DFT results

With HSE, we obtain for the Cs₂Rb₂OAt₂(100) surface (space group I4/mmm) (14.2 Å film) an ionization energy of 3.40 eV.